First-principles data

Crystal & Theory & Remark & Result \\
\hline
pseudomorphic Pt/Ag(110) & rev-vdW-DF2 & the same calculation in r2SCAN+rVV10 missed its lab check on wetting; two layers have merged into one denser, buckled layer & formation energy per atom of monolayer 2 relative to the unstrained bulk metal -0.11 eV; formation energy per atom of monolayer 3 relative to the unstrained bulk metal 0.24 eV \\
pseudomorphic Ir/Pd(111) & r2SCAN+rVV10 & this method missed its lab check on wetting; the program warned about an electronic state; the slab's magnetism may be an artefact & formation energy per atom of monolayer 2 relative to the unstrained bulk metal -0.03 eV; formation energy per atom of monolayer 3 relative to the unstrained bulk metal -0.05 eV \\
pseudomorphic Fe/Pd(110) & r2SCAN+rVV10 & this method missed its lab check on wetting; the slab's magnetism may be an artefact & formation energy per atom of monolayer 2 relative to the unstrained bulk metal 0.54 eV; formation energy per atom of monolayer 3 relative to the unstrained bulk metal -0.10 eV; energy change per atom on swapping the first monolayer with the substrate's outermost layer -0.21 eV \\
pseudomorphic Nb/Ag(100) & rev-vdW-DF2 & the same calculation in r2SCAN+rVV10 missed its lab check on wetting; a layer relaxed to another structure in this method & formation energy per atom of monolayer 2 relative to the unstrained bulk metal -0.27 eV; formation energy per atom of monolayer 3 relative to the unstrained bulk metal 0.30 eV \\
pseudomorphic Ni on Ag(110) & GGA-PBEsol & the same calculation in r2SCAN+rVV10 missed its lab check on wetting; two layers have merged into one denser, buckled layer & formation energy per atom of monolayer 2 relative to the unstrained bulk metal 0.62 eV; formation energy per atom of monolayer 3 relative to the unstrained bulk metal -0.07 eV \\
pseudomorphic V on Ni(111) & RPBE & the same calculation in r2SCAN+rVV10 missed its lab check on wetting & formation energy per atom of monolayer 2 relative to the unstrained bulk metal 0.13 eV; formation energy per atom of monolayer 3 relative to the unstrained bulk metal 0.24 eV; energy change per atom on swapping the first monolayer with the substrate's outermost layer -0.59 eV \\
pseudomorphic V/Rh(100) & RPBE & the same calculation in r2SCAN+rVV10 missed its lab check on wetting; a layer relaxed to another structure in this method & formation energy per atom of monolayer 2 relative to the unstrained bulk metal -0.12 eV; formation energy per atom of monolayer 3 relative to the unstrained bulk metal 0.23 eV \\
pseudomorphic Ir on Au(110) & rev-vdW-DF2 & the same calculation in r2SCAN+rVV10 missed its lab check on wetting; two layers have merged into one denser, buckled layer; includes a change of the substrate itself; a form with a torn or sheared substrate is lower & formation energy per atom of monolayer 2 relative to the unstrained bulk metal 0.00 eV \\
pseudomorphic Rh/Ni(110) & GGA-PBEsol & the same calculation in r2SCAN+rVV10 missed its lab check on wetting & formation energy per atom of monolayer 2 relative to the unstrained bulk metal 0.36 eV; formation energy per atom of monolayer 3 relative to the unstrained bulk metal 0.35 eV; energy change per atom on swapping the first monolayer with the substrate's outermost layer -0.06 eV \\
pseudomorphic Co/Ni(100) & RPBE & the same calculation in r2SCAN+rVV10 missed its lab check on wetting; the program warned about an electronic state & formation energy per atom of monolayer 2 relative to the unstrained bulk metal -0.03 eV; formation energy per atom of monolayer 3 relative to the unstrained bulk metal 0.00 eV \\
pseudomorphic Cu/Al(110) & r2SCAN+rVV10 & this method missed its lab check on wetting; two layers have merged into one denser, buckled layer & formation energy per atom of monolayer 2 relative to the unstrained bulk metal 0.45 eV; formation energy per atom of monolayer 3 relative to the unstrained bulk metal -0.14 eV \\
pseudomorphic V/Au(100) & GGA-PBEsol & the same calculation in r2SCAN+rVV10 missed its lab check on wetting; a layer relaxed to another structure in this method & formation energy per atom of monolayer 2 relative to the unstrained bulk metal -0.34 eV; formation energy per atom of monolayer 3 relative to the unstrained bulk metal -0.19 eV \\